Calculated properties

r²SCAN+rVV10 predicts that tetragonal MgAs4(103) with a cubic YMg(110) overlayer (remark: this method failed a lab check: work of separation) has an ideal work of separation of 2.14 J/m2. r²SCAN+rVV10 gives cubic CaTe(100) with a tetragonal AlInP2(001) [zincblende (100)] overlayer an ideal work of separation of 0.50 J/m2, a minimum interfacial distance of 2.87 Å and an interface dipole potential step ΔV of 0.59 eV. r²SCAN+rVV10 predicts that cubic SrN2O6(110) with an orthorhombic YF3(010) overlayer has an ideal work of separation of 0.48 J/m2, a minimum interfacial distance of 2.40 Å and an interface dipole potential step ΔV of 0.12 eV. r²SCAN+rVV10 gives P-6m2 WC(10-10) on P41212 TeO2(101) (remark: this method failed a lab check: work of separation) an ideal work of separation of 0.55 J/m2. r²SCAN+rVV10 gives spinel MgSc2S4(100) with a tetragonal TmOI(001) overlayer an ideal work of separation of 0.18 J/m2, a minimum interfacial distance of 3.78 Å and an interface dipole potential step ΔV of -0.21 eV. r²SCAN+rVV10 predicts that trigonal BaMg2Sb2(0001) with a tetragonal ThOSe(001) overlayer has an ideal work of separation of 0.57 J/m2, a minimum interfacial distance of 2.65 Å and an interface dipole potential step ΔV of 0.60 eV. r²SCAN+rVV10 gives orthorhombic Sc2Te3(001) with an orthorhombic GdScO3(001) overlayer an ideal work of separation of 1.49 J/m2, a minimum interfacial distance of 1.99 Å and an interface dipole potential step ΔV of -1.99 eV. r²SCAN+rVV10 gives cubic Mg2Sn(111) with a cubic ZnTe(110) overlayer an ideal work of separation of 0.46 J/m2, a minimum interfacial distance of 2.74 Å and an interface dipole potential step ΔV of 1.09 eV. r²SCAN+rVV10 gives LiTaO3(10−10) (lithium niobate structure) covered by Cu3Au(111) (remark: this method failed a lab check: a work of adhesion's change between two substrates) an ideal work of separation of 0.83 J/m2, an effective work of adhesion min(W_sep, 2γ_metal) of 0.83 J/m2 and a contact angle (CA) of 119 °. r²SCAN+rVV10 predicts that F-43m AlP(110) on Fd-3m Ge(110), fit 3 has a work of separation W_sep of 1.70 J/m2, a minimum distance across the interface of 2.39 Å and an interfacial dipole shift of 0.06 eV. r²SCAN+rVV10 gives orthorhombic RuSb2(010) with a rhombohedral GeTe(11-20) overlayer an ideal work of separation of 1.02 J/m2, a minimum interfacial distance of 2.68 Å and an interface dipole potential step ΔV of -0.24 eV. r²SCAN+rVV10 predicts that P42/mnm GeO2(100) on I-42m Cu2CdGeTe4(001) has an ideal work of separation of 0.38 J/m2, a minimum interfacial distance of 2.19 Å and an interface dipole potential step ΔV of 0.98 eV. r²SCAN+rVV10 predicts that P4/mbm Nb3B2(110) on P-62m Pd2Si(0001) has an ideal work of separation of 3.96 J/m2, a minimum interfacial distance of 2.16 Å and a work function difference (Nb3B2 minus Pd2Si) of -0.92 eV. r²SCAN+rVV10 gives I4/mcm Co2B(101) on R-3m SrZrN2(10-14) (remark: this method failed a lab check: work of separation) an ideal work of separation of 2.26 J/m2. r²SCAN+rVV10 predicts that rhombohedral YOF(0001) with a cubic Ca(111) overlayer (remark: this method failed a lab check: work of separation) has an ideal work of separation of 0.78 J/m2. r²SCAN+rVV10 predicts that hexagonal GaN(10-10) with a hexagonal Zr(10-10) overlayer (remark: this method failed a lab check: work of separation) has an ideal work of separation of 3.97 J/m2. r²SCAN+rVV10 predicts that R-3m RbYS2(11-20) on F-43m SiGe(110) has an ideal work of separation of 1.04 J/m2, a minimum interfacial distance of 2.20 Å and an interface dipole potential step ΔV of -2.14 eV. r²SCAN+rVV10 gives P63/mmc WS2(0001) on R-3c AlF3(0001) an ideal work of separation of 0.18 J/m2, a minimum interfacial distance of 3.00 Å and an interface dipole potential step ΔV of -0.01 eV. r²SCAN+rVV10 predicts that tetragonal InGaAs2(112) [zincblende (110)] with an α-Al(100) overlayer (remark: this method failed a lab check: work of separation) has an ideal work of separation of 1.02 J/m2. r²SCAN+rVV10 gives Im-3m Nb(100) on Pm-3m Mg3NF3(100) (remark: this method failed a lab check: work of separation) an ideal work of separation of 1.36 J/m2. r²SCAN+rVV10 gives tetragonal FeF2(001) with a cubic ZnSe2(100) overlayer an ideal work of separation of 0.71 J/m2, a minimum interfacial distance of 2.41 Å and an interface dipole potential step ΔV of 0.89 eV. r²SCAN+rVV10 predicts that Pnma PtSi(100) on Pnma Sb2S3(100) (remark: this method failed a lab check: work of separation) has an ideal work of separation of 0.98 J/m2. r²SCAN+rVV10 predicts that tetragonal Ni3P(110) with a bcc Cr(100) overlayer has an ideal work of separation of 3.61 J/m2, a minimum interfacial distance of 2.37 Å and a work function difference (Cr minus Ni3P) of -1.07 eV. r²SCAN+rVV10 gives I-42d SiO2(001) on P-4m2 Ga2AsP(001) [zincblende (100)] an ideal work of separation of 0.76 J/m2, a minimum interfacial distance of 1.83 Å and an interface dipole potential step ΔV of 1.05 eV.